* In3AlN2P2 (space group P3m1), neutral Al-on-P antisite (next to 4 In), 32-atom cell: optB88-vdW electronic DOS in a window of about ±0.4 eV centered on the Fermi energy 0.067 states/eV per atom
* (100)-oriented intermetallic MgSc2Sn2 surface (space group P4/mbm, No. 127), thickness t = 11.1 Å: r²SCAN work function Φ 3.36 eV
* UIr2Si2 (uranium iridium silicide) (space group I4/mmm, No. 139), neutral vacant U site, 30-atom supercell: HSE electronic DOS in a window of about ±0.4 eV centered on the Fermi energy 0.270 states/eV per atom, electron spin polarization in an energy window around EF -3.96 %, total magnetic moment per cell 3.972 μ_B, largest local magnetic moment (spin contribution) 2.342 μ_B
* Sc5In2AlN8 (scandium indium aluminum nitride) (space group C222, No. 21), neutral vacant Sc site (site 1 of 4), 48-atom supercell: LDA (remark: doubtful) total magnetic moment per cell 0.000 μ_B, largest local magnetic moment (spin contribution) 0.000 μ_B
* CaMnIrGe2 (space group I-4m2), (100) surface, 4.0 Å film: LDA electronic DOS in a window of about ±0.2 eV centered on the Fermi energy 0.668 states/eV per atom, electron spin polarization in an energy window around EF -4.17 %, largest local magnetic moment (spin contribution) 3.866 μ_B
* Tl2GeSe3 (space group P-1), As substituting for Se (site 2 of 3), 1 in 18: HSE (remark: doubtful: it includes the strain energy of another functional's geometry) substitutional energy 2.12 eV
* CaGe2P2 (space group R-3m, No. 166), neutral interstitial Ge, 35-atom supercell, elemental reference states: HSE (remark: doubtful: it includes the strain energy of another functional's geometry) defect formation enthalpy ΔHf 3.83 eV
* Cd4Hg2SSe5 (space group R3), Al substituting for Hg (site 1 of 2), 1 in 4: BLYP (remark: doubtful: it includes the strain energy of another functional's geometry) substitutional energy -1.12 eV
* (001)-oriented chromous bromide surface (space group P42/mnm, No. 136), thickness t = 7.5 Å: vdW-DF-cx largest local magnetic moment (spin contribution) 4.155 μ_B
* HfTiNb2Ge2 (hafnium titanium niobium germanide) (space group I4mm, No. 107), (100) slab, thickness t = 5.7 Å: r²SCAN average nearest-neighbor distance 2.673 Å, film thickness t from the outermost nuclear positions 3.963 Å, minimum interatomic distance 2.545 Å
* BaNi2As2O8 (space group R-3, No. 148), P dopant on an As site, 1 of 8 replaced: PBEsol+DMFT largest screened d-shell local moment in the paramagnetic phase 1.874 μ_B, largest instantaneous d-shell moment m_inst 1.908 μ_B
* Ni9InSn2 (space group P4/mmm), neutral Ni vacancy (site 3 of 4), 48-atom cell, from the pure elements: GGA-PBEsol defect formation enthalpy ΔHf 1.11 eV
* AgAlSTe (space group I212121, No. 24), I dopant on a Te site, 1 of 8 replaced: HSE computed largest Eg near the Fermi energy 1.459 eV, computed E_LUMO − E_HOMO 0.000 eV
* YbPd3 (space group Pm-3m): r²SCAN K0 128 GPa
* (100)-oriented Zn2NBr surface (space group Pna21, No. 33), thickness t = 9.3 Å: vdW-DF-cx (remark: doubtful: it includes the strain energy of another functional's geometry) specific surface energy 0.96 J/m²
* Cu2GeSe3 (space group Cmc21), (100) surface, 17.5 Å film: HSEsol ionization potential 5.39 eV
* intermetallic Ir12Ni3Ru (space group Immm, No. 71): r²SCAN mean atomic volume 13.6 Å^3/atom
* ZrSi2 (space group C2/c), Na substituting for Zr, 1 in 10: r2SCAN+SOC electronic DOS in a window of about ±0.4 eV centered on the Fermi energy 0.205 states/eV per atom
* Ni5GeS2 (space group I4/mmm, No. 139), free-standing 2D crystal, 1-layer: PBEsol+DMFT computed VBM–CBM gap 0.00 eV
* TaMoW2Se8 (tantalum molybdenum tungsten selenide) (space group Pmm2, No. 25): rev-vdW-DF2 E_form -0.64 eV per atom
* Ga3Al3Sb2PAs3 (space group Cm, No. 8): PET-OMAD-S (machine-learned potential) speed of sound (longitudinal, polycrystalline) 4.887 km s⁻¹, transverse wave speed cT in a polycrystalline solid 2.777 km s⁻¹, Debye temperature from elastic constants 318.2 K
* SrCa2Zn2Ga2 (space group R-3m): PET-OMAD-S (machine-learned potential) K0 31 GPa
* NbWGe4 (niobium tungsten germanide) (space group C2/m, No. 12), (110) slab, thickness t = 9.3 Å: GGA-PBEsol work function Φ 4.84 eV
* t-hafnium(IV) oxide, Co dopant on a Hf site, x_Co = 25%: HISS computed E_LUMO − E_HOMO 3.015 eV, total magnetic moment per cell 5 μ_B, largest local magnetic moment (spin contribution) 3.344 μ_B